DFT results

compound, symmetry, method, theoretical band gap [eV]
NaNCO, R3m, evGW@r²SCAN, 8.81